{"formula": "Ba2Pb", "sg": "Pnma", "xc": "r2SCAN", "bulk modulus [GPa]": 20}
{"formula": "Mn2S4Zr", "sg": "P4122", "xc": "r2SCAN", "bulk modulus [GPa]": 70}
{"formula": "C4Hf5O", "sg": "C2/m", "xc": "r2SCAN", "bulk modulus [GPa]": 240}
{"formula": "BiLaS", "sg": "I4/mmm", "xc": "r2SCAN+rVV10", "bulk modulus [GPa]": 68}
{"formula": "Zr2V3Si4", "sg": "P21/c", "xc": "r2SCAN", "bulk modulus [GPa]": 176}
{"formula": "Mg6O8V", "sg": "Fm-3m", "xc": "r2SCAN+U", "bulk modulus [GPa]": 150}
{"formula": "Mg2O4Si", "sg": "P-3m1", "xc": "r2SCAN", "bulk modulus [GPa]": 125, "measured": "Mg2O4Si (orthorhombic, Pnma): bulk modulus 128 GPa (polycrystal, 293 K)"}
{"formula": "AgAlF6Ni", "sg": "P-31c", "xc": "r2SCAN+U", "bulk modulus [GPa]": 63}
{"formula": "PtSe5Y6", "sg": "C2/m", "xc": "r2SCAN", "bulk modulus [GPa]": 66}
{"formula": "Cu3Ga3Se2Te4", "sg": "Cc", "xc": "r2SCAN+rVV10", "bulk modulus [GPa]": 62}
{"formula": "Al2Ba2CaGe2", "sg": "Immm", "xc": "r2SCAN", "bulk modulus [GPa]": 36}
{"formula": "MoNbTa14", "sg": "Cmmm", "xc": "r2SCAN", "bulk modulus [GPa]": 204}
{"formula": "CaB5O8(OH)·H2O", "sg": "P21/c", "xc": "r2SCAN+rVV10", "bulk modulus [GPa]": 53}
{"formula": "As3Ni4Sr", "sg": "P4/mmm", "xc": "r2SCAN", "bulk modulus [GPa]": 94}
{"formula": "Y2ScHfAs4", "sg": "P2/m", "xc": "r2SCAN", "bulk modulus [GPa]": 97}
{"formula": "CaHfNi4Si4", "sg": "P4/mmm", "xc": "r2SCAN", "bulk modulus [GPa]": 144}
{"formula": "Sb2Se2Te", "sg": "R-3m", "xc": "r2SCAN+rVV10", "bulk modulus [GPa]": 34}
{"formula": "Hf3N6P", "sg": "Cmc21", "xc": "r2SCAN", "bulk modulus [GPa]": 222}
{"formula": "CrRuV2", "sg": "P4/mmm", "xc": "r2SCAN", "bulk modulus [GPa]": 169}
{"formula": "AlB2CoCr", "sg": "Amm2", "xc": "r2SCAN", "bulk modulus [GPa]": 197}
{"formula": "LaZn4", "sg": "Cmcm", "xc": "r2SCAN", "bulk modulus [GPa]": 75}
{"formula": "InPd2Sr", "sg": "Pmmn", "xc": "r2SCAN", "bulk modulus [GPa]": 51}
{"formula": "In2Mn3O14Sb3", "sg": "C2/m", "xc": "r2SCAN+U", "bulk modulus [GPa]": 176}
{"formula": "CsMo6Se7", "sg": "R-3", "xc": "r2SCAN", "bulk modulus [GPa]": 34}
{"formula": "Co4GaGe3Sc2", "sg": "P-4m2", "xc": "r2SCAN", "bulk modulus [GPa]": 138}
{"formula": "IrPtSr", "sg": "Imma", "xc": "r2SCAN", "bulk modulus [GPa]": 147}
{"formula": "AuLa3S7Sn", "sg": "P63", "xc": "r2SCAN", "bulk modulus [GPa]": 62}
{"formula": "La2CoCu2", "sg": "C2/m", "xc": "r2SCAN", "bulk modulus [GPa]": 56}
{"formula": "AlGa2YZn", "sg": "I-4m2", "xc": "r2SCAN", "bulk modulus [GPa]": 86}
{"formula": "CaCu2In3", "sg": "Cmcm", "xc": "r2SCAN", "bulk modulus [GPa]": 58}
{"formula": "GdRh2Si2", "sg": "I4/mmm", "xc": "r2SCAN", "bulk modulus [GPa]": 162}
{"formula": "BaSrZn2F8", "sg": "I-4", "xc": "r2SCAN", "bulk modulus [GPa]": 61}